According to PET-OMat-S (machine-learned potential), Co2Fe4Ni3 (C2/m) has a G_Hill of 62.62 GPa, a VRH-averaged elastic modulus E of 161.3 GPa, a Poisson's ratio (Voigt–Reuss–Hill average) of 0.287, a speed of sound (longitudinal, polycrystalline) of 4.960 km s⁻¹, a S-wave velocity of the polycrystalline material of 2.708 km s⁻¹ and a θD from elastic constants of 402.2 K. According to LDA, CoCuAg (I4mm, #107) (under 8 GPa) has a density of states within about 0.2 eV of the Fermi energy of 1.057 states/eV per atom, a Fermi-surface average of vF of 2.924 10⁵ m/s, a spin polarization P close to the Fermi level of -72.22 % and a largest local magnetic moment (spin contribution) of 1.544 μ_B. At the PBEsol level, SrCaIn2Al2Te8 (P422, #89) shows a formation energy per atom of -0.74 eV atom⁻¹. At the r²SCAN+SOC level, Ru4PtGa5 (P4/mmm, #123) shows a mean atomic volume of 13.7 A^3/atom. When Cu2ZnSn(S0.25Se0.75)4 (alloy, kesterite, I-4) is measured, the optical gap is 1.1 eV (film, solar cell absorber, S/(S+Se) ratio by EDS, external quantum efficiency). According to r²SCAN0, Cu2ZnSnSSe3 (P1) (-1.5% uniaxial strain along [001]) has a calculated energy band gap of 1.78 eV. According to r2SCAN, Zr8Rh2FeNi (P4212) (-1.5% biaxial strain in the (001) plane) has an a-axis length of 6.323 Å, a c lattice constant of 11.36 Å, a crystal density of 7.681 g/cm3, an average nearest-neighbor distance of 2.726 Å, a minimum first-shell distance around Rh of 2.718 Å and a distance from rhodium to the furthest atom in its first coordination sphere of 2.922 Å. According to PBEsol, KNi2S2 (I4/mmm, #139) has a formation energy per atom of -0.67 eV atom⁻¹. According to PET-OMat-S (machine-learned potential), SrGaTaO5 (C2/c, #15) (-0.75% uniaxial strain parallel to [010]) has an E_strained − E_unstrained of 0.484 meV/atom and a longitudinal stress in uniaxial tension (+) or compression (−) of -1.451 GPa. At the MACE-MPA-0 (machine-learned potential) level, CaMgIn2Al (I-4m2, #119) (remark: without LO-TO splitting) shows a highest optical phonon frequency at Γ of 216 1/cm. According to r2SCAN, In4Ga2AlAs7 (C2, #5) (biaxially strained by +1.6% in the (001) plane) has a calculated smallest direct gap of 0.381 eV. According to rev-vdW-DF2, ScHSSe (Cmc21, #36) (biaxially strained by +2% in the (010) plane) has a hole eff. mass (directional harmonic avg.) of 0.513 mₑ, a median of the optical transition energies of 4.437 eV, an E_strained − E_unstrained of 5.328 meV/atom and a ⟨σ∥⟩ (tension positive) of 1.998 GPa. At the r2SCAN level, AgCuO2 (P21/c, #14) shows a minimum first-shell distance around Cu of 1.864 Å and a distance from copper to the furthest atom in its first coordination sphere of 1.865 Å. At the PBEsol level, Sr2ScAuS6 (Fm-3m, #225) shows a mean atomic volume of 22.6 A^3/atom. According to GW (G₀W₀@HSE06), HNiOCl (Cm, #8) (parallel spins) has a calculated energy band gap of 5.98 eV. At the r2SCAN level, Mn3Sn (P63/mmc, #194) (under 2 GPa) (remark: doubtful) shows a mean atomic volume of 16.0 A^3/atom. At the r2SCAN level, Au3Ag4Si (P4/mmm, #123) (under 9 GPa) shows a density of states within about 0.2 eV of the Fermi energy of 0.270 states/eV per atom. At the TASK level, 3R-NbS2 (R3m, #160) (+3% strain along the [11-20] axis, no transverse cell relaxation) (remark: doubtful: the average over energy may be far from the value at the Fermi level itself, and can even change the other way) shows a density of states within about 0.2 eV of the Fermi energy of 0.923 states/eV per atom. At the r²SCAN+rVV10 level, Sc8Se3 (R-3m) shows a crystal density of 3.890 g/cm3, an average nearest-neighbor distance of 2.887 Å, an a-axis length of 3.577 Å, a c lattice constant of 68.96 Å and a mean distance between the Sc site and its first-shell neighbors of 2.971 Å. At the PBEsol level, CuAlSnSe4 (Imma, #74) shows a formation energy per atom of -0.51 eV atom⁻¹. At the r2SCAN level, AgTaO3 (C2/m, #12) shows a minimum first-shell distance around Ta of 1.831 Å and a distance from tantalum to the furthest atom in its first coordination sphere of 2.229 Å. According to r2SCAN, Pt2Ti3Al5 (P4/mmm) has a formation energy per atom of -0.70 eV atom⁻¹. According to HSE06, ordered Si0.3Ge0.7 (I-4m2, #119) (+2.4% strain along the [100] axis, no transverse cell relaxation) has a calculated energy band gap of 0.79 eV. At the PBEsol level, CaHgSn (P63/mmc, #194) (at the lattice parameters of CaZnSn) shows a calculated energy band gap of 0.00 eV. At the DD-r²SCANH level, C5H4N2O2 (P21/m, #11) shows a calculated smallest direct gap of 6.332 eV.